Crystal	Symmetry	System	Theory	Remark	Result
Li3Y2Co9O18	C2/m	-	DFT (r2SCAN)	-	volumetric mass density 5.40 g/cc; decomposition energy (negative if stable) 44 meV per atom; cohesive energy per atom 5.18 eV/atom
LiBiSn2Te4	C2/m	-	r²SCAN, of the electrons alone, at long wavelengths	-	double refraction 1.025; index of refraction 5.744
K2Li4Cu9Si5	P4/nmm	-	DFT (r2SCAN)	-	mean atomic volume 16.6 A^3/atom
RuBe	Pm-3m	-	DFT (PBEsol)	-	volumetric mass density 8.71 g/cc; electronic density of states at the Fermi level N(EF) 0.91 per eV per atom
NaRaP	P6_3/mmc	-	r²SCAN+rVV10	without LO-TO splitting	highest-frequency Γ mode without LO–TO splitting 247 cm^-1
NaZnP	P4/nmm	-	r²SCAN+rVV10	-	static relative permittivity 15.2
NaSrP	P-62m	-	r²SCAN+rVV10	-	mean atomic volume 25.0 A^3/atom
NaHg2O2I	P6_222	temperature: 300	Boltzmann equation in PET-MAD, on a structure that the potential relaxed and DFT didn't	-	wave-like tunneling fraction of κL at 300 K from the Boltzmann transport equation with a machine learning potential 18 %; four-phonon scattering fraction for heat-carrying phonons at 300 K (BTE, MLIP) 22 %; phonon MFP at 50% of cumulative κL at 300 K from the Boltzmann transport equation with an MLIP 12.4 nm
Ruddlesden-Popper Ba2ZrS4	-	-	r²SCAN, averaged at 300 K	-	mean hole effective mass mh* 1.03 mₑ
BaCu2Ga	R-3m	-	r²SCAN, from the optical spectrum	-	ħω_p (Drude) 5.21 eV
KAgI2	Cmc2_1	-	DFT (PBEsol)	-	volumetric mass density 4.52 g/cc
K2NbO3(OH)	Cc	-	DFT (r2SCAN)	-	static relative permittivity 64.0
Pb2SnF6	Cmcm	-	r²SCAN+rVV10	without LO-TO splitting	highest-frequency Γ mode without LO–TO splitting 401 cm^-1
LiVO3	R3c	gap: own, wavelength: 589, thickness: 500	r²SCAN with independent particles and r²SCAN's gap, at 589 nm	-	sub-direct-gap refractive index n(589 nm) 2.82; Δn at 589 nm (for hν < direct Eg) 0.500
RbYZnS3	Cmcm	-	DD-r²SCANH with spin-orbit coupling	-	calculated Eg 4.43 eV
ScAg2	I4/mmm	-	isotropic Eliashberg theory in r²SCAN	-	Tc obtained from the isotropic Eliashberg equations with the r²SCAN functional 0.0 K